Calculated properties

compound  space group  functional  d ln μ/d ln V of the magnetic moment μ  bulk modulus [GPa]
Ni5Ti  Cmmm  r2SCAN  3.65  209